{"formula": "GeHfO3", "sg": "R3m", "case": "vanadium replacing hafnium, 1 in 9", "xc": "HSE", "substitution energy [eV]": 3.51}
{"formula": "TaPd", "sg": "P4/nmm", "case": "Mo substituting for Pd, 1 in 16", "xc": "GGA-PBEsol", "substitution energy [eV]": 1.51}
{"formula": "Ti5P3", "sg": "P6_3/mcm", "case": "vanadium replacing titanium (5-fold site), 1 in 20", "xc": "vdW-DF-cx", "remark": "doubtful: it includes the strain energy of another functional's geometry", "substitution energy [eV]": 0.84}
{"formula": "LiZrPdAl", "sg": "F-43m", "case": "Ta substituting for Zr, 1 in 8", "xc": "GGA-PBEsol", "substitution energy [eV]": 1.72}
{"formula": "Ti4O5", "sg": "I4/m", "case": "indium replacing titanium (InTi), 1 in 16", "xc": "r²SCAN+SOC", "remark": "doubtful: it includes the strain energy of another functional's geometry", "substitution energy [eV]": 4.84}
{"formula": "La3Cu4Al4", "sg": "I-42m", "case": "nickel replacing copper (NiCu), 1 in 12", "xc": "HSE", "substitution energy [eV]": -0.25}
{"formula": "MgLa5Sc2", "sg": "I4mm", "case": "indium replacing magnesium (InMg), 1 in 4", "xc": "MACE-MPA-0 (machine-learned potential)", "remark": "doubtful: the cells may differ in a second way, such as a distortion that only some of them made, so their differences needn't come from the stated change", "substitution energy [eV]": -0.90}
{"formula": "Y3ZrAs4", "sg": "Cmmm", "case": "P substituting for As (next to 4 Y and 2 Zr), 1 in 16", "xc": "GGA-PBEsol", "substitution energy [eV]": -0.25}
{"formula": "HgZn2Se3", "sg": "Cc", "case": "Au substituting for Hg, 1 in 6", "xc": "OFR2", "remark": "doubtful: it includes the strain energy of another functional's geometry", "substitution energy [eV]": 1.19}
{"formula": "InVO4-I", "case": "antimony replacing indium (Sb_In) (site 1 of 2), 1 in 4", "xc": "r²SCAN", "substitution energy [eV]": 1.79}
{"formula": "ordered Sn0.5Ge0.25Si0.25", "sg": "Pm", "case": "aluminum replacing tin (AlSn) (site 4 of 6), 1 in 12", "xc": "vdW-DF3-opt1", "remark": "doubtful: it includes the strain energy of another functional's geometry", "substitution energy [eV]": 0.04}
{"formula": "Zr3FeSi3", "sg": "C2/m", "case": "germanium replacing silicon (GeSi) (next to 3 Fe), 1 in 18", "xc": "GGA-PBEsol", "substitution energy [eV]": 0.60}
{"formula": "Ga2Te5", "sg": "I4/m", "case": "W substituting for Te (4-fold site), 1 in 20", "xc": "r²SCAN", "substitution energy [eV]": 2.81}
{"formula": "Sc3VRu4", "sg": "P4/mmm", "case": "magnesium replacing scandium (Mg_Sc) (14-fold site), 1 in 12", "xc": "HSE", "substitution energy [eV]": 1.50}
{"formula": "cubic ReO3", "sg": "Pm-3m", "case": "As substituting for O, 1 in 24", "xc": "r²SCAN", "remark": "doubtful", "substitution energy [eV]": 4.95}
{"formula": "Sr3Sn2O7", "sg": "Cmcm", "case": "tellurium replacing tin (TeSn), 1 in 4", "xc": "HSE", "remark": "doubtful: it includes the strain energy of another functional's geometry", "substitution energy [eV]": 3.32}